zinc-blende SiGe (F-43m), C on Si's site next to interstitial H, an ordered alloy, in its lowest form at each charge; HSE06 hybrid DFT (remark: not checked against measurements); ΔEf (q = 0) at a hydrostatic volume change ΔV/V0 = -1.5%: -64 meV; ΔEf (q = 0) at a hydrostatic volume change ΔV/V0 = +1.5%: 59 meV; change in defect formation energy at -2% biaxial strain in the (001) plane, most favorable orientation, charge state 0: -132 meV; change in defect formation energy at +2% biaxial strain in the (001) plane, most favorable orientation, charge state 0: 84 meV; strain-induced shift in formation energy for the lowest-energy defect orientation, uniaxial stress along [110], -1% strain, q = 0: -79 meV; strain-induced shift in formation energy for the lowest-energy defect orientation, uniaxial stress along [110], +1% strain, q = 0: -32 meV
fcc Ir(511) with a flat, clean surface, primitive surface cell; r2SCAN + Boltzmann transport (remark: this method missed its lab check); diffusivity of surface scattering, 1 - p (0 if perfectly specular): 0.690; surface-scattering contribution to the resistivity–thickness product per surface, thick-film limit, averaged over current directions: 5.14 μΩ cm nm; thickness-normalized surface resistivity contribution, Δρ·t per surface, thick film, [011̄] current direction: 3.77 μΩ cm nm; thickness-normalized surface resistivity contribution, Δρ·t per surface, thick film, [25̄5̄] current direction: 6.51 μΩ cm nm; surface diffuseness 1 − p of the unrelaxed structure (0 = fully specular): 0.669; thickness-normalised excess resistivity Δρ·d for one surface of a thick film, 100% diffuse scattering: 7.44 μΩ cm nm
Y3Ni4B4C3 (I4/mmm), r2SCAN structure; r2SCAN + SOC + Boltzmann transport with a constant mean free path (remark: not checked against measurements); orbital magnetoresistance with the field perpendicular to the current (three-axis average, field × mean free path = 100 T nm): 3.2 %; orbital magnetoresistance with the field perpendicular to the current (three-axis average, field × mean free path = 1000 T nm): 76 %; longitudinal orbital MR ratio [ρ(B) − ρ(0)]/ρ(0) at Bℓ = 100 T nm, three-axis mean: 1.2 %; longitudinal orbital MR ratio [ρ(B) − ρ(0)]/ρ(0) at Bℓ = 1000 T nm, three-axis mean: 17 %
pristine Cu(111), reaction Hf(NMe2)4 → C8H23HfN4* + H* (by C-H scission; Hf(NMe2)4 = tetrakis(dimethylamido)hafnium) at a full inhibitor layer of 1-hexyne (bound by BuCCH → C6H9* + ½ H2; 6.1 per nm²), A = 1.48 nm², P = 10 Pa; transition-state theory on r2SCAN+rVV10 (remark: not checked against measurements; a surface atom is drawn up, over an unknown barrier; from a constrained structure, not a true saddle; with estimated vibrations); lg(A/s⁻¹) for the forward reaction of the adsorbed reactant, T = 250 °C: 9.9; log k (base 10, k in s⁻¹) for the surface reaction from the adsorbed state at 250 °C: -32.6
an isolated pair of neutral V and Ni atoms, lowest electronic state found, relative to the separate atoms; scalar-relativistic ωB97M-V (remark: not checked against measurements); interaction energy at a separation of 1.8 Å: -0.275 eV; interaction energy at a separation of 2 Å: -0.876 eV
a-InGaZnO (In:Ga:Zn = 2:1:1), In atom (neighbours O at 2.09, 2.10, 2.16, 2.18 and 2.25 Å; nearest metal In at 3.09 Å; 2.19 Å from the defect) at an O vacancy (charge +2; the missing O was bonded to 2 In and 1 Ga; nearest metals In at 2.2 Å, Ga at 2.9 Å, Zn at 3.2 Å, In at 3.4 Å and Ga at 3.8 Å); r2SCAN ΔSCF (remark: not checked against measurements; a learned potential made the glass; without the cell's charged background, about 0.2 eV higher per unit of positive charge); ΔEB(In 3d) with respect to the pristine-film In average: 0.46 eV
interstitial H in amorphous InGaZnO4 of low density (4.75 g/cm³); HSE06 (relaxed in HSE06) (remark: a learned potential made the glass; not checked against measurements; the RPA puts such levels lower in energy; some of its traps are shallow in r2SCAN, and may ionise in a larger cell); standard deviation of the (+1/-1) charge transition level over sites: 0.20 eV; site-to-site standard deviation of the +1/-1 thermodynamic transition level, allowing any energy-lowering hop in each charge state: 0.19 eV
In₂O₃ (amorphous), In atom (bonded to 6 O; 3.70 Å from the defect) at an O vacancy (charge 0; the missing O was bonded to 3 In; nearest metals In at 1.5 Å, In at 1.8 Å, In at 3.0 Å, In at 3.6 Å and In at 3.7 Å); LAK on r2SCAN geometries (remark: such values missed their lab check, which had only other elements; a learned potential made the glass); QCC C_Q for In-115: 106 MHz